Simulation summary

formula  symmetry  case  method  remark  result  measured
(1 0 0) beta-MnO2 surface  P42/mnm, No. 136  8.9 Å thick layer  PBEsol  not the ground state  work function 6.9 eV  MnO2 (β, P42/mnm): work function = 5.38 eV (pyrolytic, n-type, high vacuum after heat treatment)
(0 1 0) CoNiCuSn surface  P21/m, No. 11  8.6 Å thick layer  PBE  -  density of states N(E) averaged over approximately EF ± 0.2 eV 0.982 states/eV per atom; spin polarization ratio near the Fermi energy -51.60 %; largest on-site spin moment 1.536 μ_B  -
CoAl  P4/mmm, No. 123  germanium-for-aluminum substitution, (001)-oriented, in-plane biaxial strain of -0.5%, 1 of 16 sites doped  PBE  -  substitutional energy 1.0 eV  -
Ga4LuIn3O12  R3, No. 146  -  r2SCAN  doubtful: it includes the strain energy of another functional's geometry  E_mix (ref. GaLuO3 and GaInO3, both R3) 1.669 meV per atom  -
TiNbP2  Imm2, No. 44  -  PBE  -  cell parameter a 3.317 Å; b-axis lattice constant 3.319 Å; unit-cell edge length c 11.47 Å; crystal density 5.331 g/cc; mean distance to the closest neighbouring atom 2.515 Å; smallest interatomic separation 2.506 Å  -
TaVWN3  P-6, No. 174  -  revTPSS  doubtful: it includes the strain energy of another functional's geometry  ΔEf -0.8 eV/atom  -
GaS  R-3m, No. 166  nanosheet, thickness of 3 layers  PBE+D4  -  conduction band minimum below the vacuum level 3.9 eV  -
Al4BAs4Sb  P1, No. 1  germanium-for-aluminum substitution (site 1 of 4), substituted fraction x = 1/12  PBEsol  -  cell parameter a 3.966 Å; b-axis lattice constant 5.581 Å; unit-cell edge length c 10.52 Å; average bond length at the dopant site (4 nearest neighbors) 2.552 Å; ΔV_atom/V_atom 0.202 %  -
BiSbTe3  P2/m, No. 10  -  LDA (VWN)  doubtful: the gap is so narrow that the bands may be crossed or inverted  theoretical energy band gap 0.0 eV  -
GaAl3As3Sb  R3m, No. 160  neutral arsenic on the gallium site, 32-atom host supercell  HSE06@PBE  -  theoretical largest energy gap near the Fermi level 0.673 eV; theoretical HOMO-LUMO gap 0.673 eV  -
BiAsSe2Te  R3m, No. 160  nanosheet, thickness of 3 layers  LDA  doubtful  conduction band minimum below the vacuum level 5.4 eV  -
LuAl3O6  R3  In substituting for Lu, 1 in 4  HSE06@PBE  -  theoretical largest energy gap near the Fermi level 6.418 eV; theoretical HOMO-LUMO gap 6.418 eV  -